Computed values

When La8PtZn2 [C2/m, No. 12] is calculated with DFT-r2SCAN, the D(EF) with spin-orbit interaction is 0.96 per eV per atom and the atomization energy per atom with SOC is 3.88 eV atom⁻¹.

We ran DFT-r2SCAN on AgHg6F12 [R-3] and found that its D(EF) with spin-orbit interaction is 0.07 per eV per atom.

We ran r²SCAN+rVV10 on Y3Bi2S [P-3m1] and found that its D(EF) with spin-orbit interaction is 0.32 per eV per atom.

When AuGeLa4 [Pnma, No. 62] is calculated with DFT-r2SCAN, the D(EF) with spin-orbit interaction is 0.70 per eV per atom.

We ran DFT-r2SCAN on Al2La5Sn [I4/mcm, No. 140] and found that its D(EF) with spin-orbit interaction is 0.76 per eV per atom.

When Pd4Sn3Y [Pm, No. 6] is calculated with DFT-r2SCAN, the D(EF) with spin-orbit interaction is 0.37 per eV per atom.

When SrPt6B4 [P-3m1] is calculated with DFT-r2SCAN, the D(EF) with spin-orbit interaction is 0.30 per eV per atom.

When BiFe2O8Os [Cmmm, No. 65] is calculated with r²SCAN+U, the D(EF) with spin-orbit interaction is 0.13 per eV per atom.

We ran DFT-r2SCAN on CoNi2Te4 [Imma, No. 74] and found that its D(EF) with spin-orbit interaction is 0.40 per eV per atom.

When Sc2Hf2N3 [C2/m] is calculated with DFT-r2SCAN, the D(EF) with spin-orbit interaction is 0.28 per eV per atom and the atomization energy per atom with SOC is 6.71 eV atom⁻¹.

We ran DFT-r2SCAN on PdPt2Se4 [Fd-3m, No. 227] and found that its D(EF) with spin-orbit interaction is 0.17 per eV per atom.

When LaPd10Pt2 [Fmmm] is calculated with DFT-r2SCAN, the D(EF) with spin-orbit interaction is 1.08 per eV per atom.

When AuCaPd2 [R-3m, No. 166] is calculated with DFT-r2SCAN, the D(EF) with spin-orbit interaction is 0.40 per eV per atom.

We ran r²SCAN+rVV10 on Cs2MnTe3 [Cmcm, No. 63] and found that its D(EF) with spin-orbit interaction is 0.51 per eV per atom.

We ran DFT-r2SCAN on AgAl4PtY2 [Amm2, No. 38] and found that its D(EF) with spin-orbit interaction is 0.26 per eV per atom.

We ran DFT-r2SCAN on Y2FePt4Ge3 [P-4m2] and found that its D(EF) with spin-orbit interaction is 0.42 per eV per atom.

We ran DFT-r2SCAN on Zr3Rh2Ir [Cmmm] and found that its D(EF) with spin-orbit interaction is 0.91 per eV per atom and its atomization energy per atom with SOC is 6.43 eV atom⁻¹.

We ran DFT-r2SCAN on Ag2AuMg4Pd [R-3m, No. 166] and found that its D(EF) with spin-orbit interaction is 0.25 per eV per atom.

We ran DFT-r2SCAN on MgAg4Au2 [P1] and found that its D(EF) with spin-orbit interaction is 0.27 per eV per atom.

We ran DFT-r2SCAN on Ni5Pt5V2 [C2/m, No. 12] and found that its D(EF) with spin-orbit interaction is 0.90 per eV per atom and its atomization energy per atom with SOC is 5.13 eV atom⁻¹.

We ran DFT-r2SCAN on Ta2NbIn [P4/mmm] and found that its D(EF) with spin-orbit interaction is 0.49 per eV per atom.

When Ba6BiI3S2 [C2/m, No. 12] is calculated with r²SCAN+rVV10, the D(EF) with spin-orbit interaction is 0.39 per eV per atom.

We ran DFT-r2SCAN on HfPd2Zr2 [P4/mbm, No. 127] and found that its D(EF) with spin-orbit interaction is 0.91 per eV per atom.

When CaIrY3 [P21/m, No. 11] is calculated with DFT-r2SCAN, the D(EF) with spin-orbit interaction is 0.82 per eV per atom and the atomization energy per atom with SOC is 4.57 eV atom⁻¹.

We ran DFT-r2SCAN on Hf4Ir3Mn [I4/mmm, No. 139] and found that its D(EF) with spin-orbit interaction is 0.48 per eV per atom and its atomization energy per atom with SOC is 6.60 eV atom⁻¹.

When As4HfNi2Pd2Ti2 [Pm, No. 6] is calculated with DFT-r2SCAN, the D(EF) with spin-orbit interaction is 0.20 per eV per atom.

We ran DFT-r2SCAN on Ga3La2Pt4Ti [P-4m2, No. 115] and found that its D(EF) with spin-orbit interaction is 0.72 per eV per atom.

When MnSb2Ti5 [I4/mcm, No. 140] is calculated with DFT-r2SCAN, the D(EF) with spin-orbit interaction is 0.92 per eV per atom.

We ran DFT-r2SCAN on HfZrSi2 [Amm2] and found that its D(EF) with spin-orbit interaction is 0.22 per eV per atom and its atomization energy per atom with SOC is 6.14 eV atom⁻¹.

We ran DFT-r2SCAN on Mg2CoIrAs2 [Ibam] and found that its D(EF) with spin-orbit interaction is 0.32 per eV per atom.

When AuCa2Sr3 [Immm, No. 71] is calculated with DFT-r2SCAN, the D(EF) with spin-orbit interaction is 0.82 per eV per atom.

We ran DFT-r2SCAN on PdSn3Sr3 [C2/m, No. 12] and found that its D(EF) with spin-orbit interaction is 0.35 per eV per atom.